{"formula": "ZnS", "sg": "I-4m2", "case": "neutral S vacancy, under -1.2% of biaxial strain in the (001) plane, 32-atom cell", "xc": "DFT (PBE)", "average outward breathing displacement of the defect's nearest neighbours [Å]": -0.308, "displacement d_max of the most displaced host atom [Å]": 0.309}